Crystal	Symmetry	System	observed	Method	Remark	Result
WMo3S4Se4	Imm2	Fe substituting for Mo (next to 3 S and 3 Se), 1 in 6	-	r2SCAN+rVV10	-	calculated E_gap (HOMO-LUMO) 0.000 eV
MnCa2SbO6	No. 12	H_i^× defect, 40-atom supercell	-	MS-PBEl	not the ground state	calculated max. energy gap near EF 0.532 eV; calculated E_gap (HOMO-LUMO) 0.000 eV
InAl2	P-3m1	(11-20) surface, 7.5 Å film	-	DFT-PBEsol	-	surface energy per unit area 0.6 J m⁻²
ordered MoSe1.6Te0.4	No. 8	-	-	DFT (LDA)	doubtful: it includes the strain energy of another functional's geometry	formation energy from the elements -0.6 eV/atom
MgLaCuGa	F-43m	neutral Ga vacancy, 32-atom cell, from the pure elements	-	optPBE-vdW	doubtful: it includes the strain energy of another functional's geometry	ΔEf 1.0 eV
BiLuO4(010) surface	No. 13	10.8 Å thick film	-	DFT-PBEsol	doubtful: the cells may differ in a second way, such as a distortion that only some of them made, so their differences needn't come from the stated change	EA 6.3 eV
GaTa6Sb	No. 200	Nb_Ta defect, 1 of 24 replaced	-	DFT (r2SCAN)	-	D(E) averaged from about 0.4 eV below to about 0.4 eV above EF 0.922 states/eV per atom
SnRbKI6	No. 7	-	-	MACE-MPA-0 (machine-learned potential)	-	formation energy from the elements -1.0 eV/atom
Ti3AuH3	Pm-3n	neutral Ti-on-Au antisite, 28-atom cell, from the pure elements	-	DFT (r2SCAN)	-	ΔEf 1.8 eV
ordered AgGa2AsSe1.5S0.5	No. 5	-	-	DFT-PBEsol	-	compression modulus 64 GPa
Co3Ru6Mo	No. 156	-	-	DFT-PBEsol	-	formation energy from the elements 0.1 eV/atom
ordered HfTa0.5Nb1.5C3	No. 164	V_Nb^× defect (site 1 of 2), 36-atom supercell	-	HSEsol	-	D(E) averaged from about 0.4 eV below to about 0.4 eV above EF 0.216 states/eV per atom
LiSc2NbN4	Fmm2	-	-	B3PW91	-	calculated max. energy gap near EF 2.014 eV; calculated E_gap (HOMO-LUMO) 2.014 eV
SrPtGa3	I4mm	Zn substituting for Pt, 1 in 5	-	DFT (r2SCAN)	-	lattice parameter along the a axis 4.367 angstrom; c-axis length 10.71 angstrom; mean dopant–neighbour distance over the 5 closest atoms 2.568 angstrom; lattice volume change on a per-atom basis -0.045 %
Al3Ti8	No. 12	-	-	BEEF-vdW	-	D(E) averaged from about 0.4 eV below to about 0.4 eV above EF 1.113 states/eV per atom
Si5C3	No. 121	C_Si^× defect (4-fold site), 32-atom supercell	-	B1WC	-	calculated max. energy gap near EF 1.152 eV; calculated E_gap (HOMO-LUMO) 1.152 eV
uranium sesquinitride(0001) surface	No. 164	11.3 Å thick film	-	DFT-PBEsol	-	surface energy per unit area 1.3 J m⁻²
MgLa2	Cmcm	(001) surface, 8.6 Å film	-	r2SCAN+SOC	doubtful: it includes the strain energy of another functional's geometry	surface energy per unit area 0.8 J m⁻²
211 MAX phase AlTa2C	-	-	-	HISS	-	D(E) averaged from about 0.4 eV below to about 0.4 eV above EF 0.255 states/eV per atom
Sc2HfPt9	P4/mmm	neutral Sc vacancy, 24-atom cell, from the pure elements	-	DFT (r2SCAN)	-	ΔEf 5.6 eV
IrNi5	C2/m	(100) surface, 15.0 Å film	-	DFT (r2SCAN)	-	D(E) averaged from about 0.2 eV below to about 0.2 eV above EF 1.008 states/eV per atom; spin polarisation of the electronic states near the Fermi level -65.33 %; largest local spin magnetic moment μ_spin 0.982 μ_B
TiHf2Se6	No. 162	free-standing 2D crystal, N = 4 layers	-	optB86b-vdW	-	ionisation energy 5.5 eV
AlZn2Au2(100) surface	No. 36	8.7 Å thick film	-	hybrid DFT (HSE06)	-	calculated bandgap 0.0 eV
MgCu2SiS4	Pmn21	-	band gap 3.2 eV (orthorhombic)	DD-RSH-CAM	-	calculated max. energy gap near EF 3.770 eV; calculated E_gap (HOMO-LUMO) 3.770 eV